Calculated properties

- rhombohedral TlScK2I6 (#146), I-site Te (site 2 of 2), 1 in 24: r2SCAN ΔE_sub 2.06 eV
- TlCaBr3, Ca-site In in a sheet, 1 in 6: PBEsol ΔE_sub 4.38 eV
- orthorhombic Ni2PtMo (#62), Pt-site Au, 1 in 8: AM05 (remark: doubtful: it includes the strain energy of another functional's geometry) ΔE_sub 1.07 eV
- monoclinic bismuth orthoborate (#14), O-site P (site 1 of 3), 1 in 24: MACE-MPA-0+D3(BJ) (machine-learned potential) ΔE_sub 5.88 eV
- tetragonal AuIrSr2C (#123), Sr-site Ba, 1 in 12: r2SCAN+SOC (remark: doubtful: it includes the strain energy of another functional's geometry) ΔE_sub 0.21 eV
- cubic TaMgSrBaO6 (#216), Sr-site K, 1 in 4: MACE-MPA-0 (machine-learned potential) ΔE_sub 3.86 eV
- BaZnP2O7 (P-1), Hg substituting for Zn, 1 in 4: PBEsol (remark: doubtful: the cell isn't fully relaxed) ΔE_sub 2.65 eV
- orthorhombic Ir4MnV3 (#65), Ir-site Co (site 2 of 2), 1 in 16: PBEsol (remark: doubtful) ΔE_sub 0.57 eV
- ScTe (P63/mmc), Ta substituting for Sc, 1 in 16: HSE06 ΔE_sub 3.00 eV
- wurtzite gallium monoarsenide, Ga-site Sb, 1 in 18: MACE-MPA-0 (machine-learned potential) ΔE_sub 1.47 eV
- A15 Mo3Ge (Pm-3n), Bi substituting for Mo, 1 in 24: LDA (remark: doubtful: it includes the strain energy of another functional's geometry) ΔE_sub 4.34 eV
- hexagonal Ru12Sc2P7 (#174), P-site Se (7-fold site), 1 in 14: HSE06 ΔE_sub 1.69 eV
- chalcopyrite zinc tin diarsenide, Zn-site Ca, 1 in 8: TM (remark: doubtful: it includes the strain energy of another functional's geometry) ΔE_sub -0.51 eV
- trigonal Zn5Mg3S5Te3 (#156), S-site Sb (site 5 of 5), 1 in 15: SevenNet-0+D3(BJ) (machine-learned potential) ΔE_sub 2.00 eV
- laitakarite (Bi4Se3), Se-site O (3-fold site), 1 in 12: vdW-DF2 ΔE_sub -0.82 eV
- tetragonal ordered Hf0.8Ti0.2C (#87), Ti-site Sc, 1 in 4: optPBE-vdW (remark: doubtful: it includes the strain energy of another functional's geometry) ΔE_sub 0.44 eV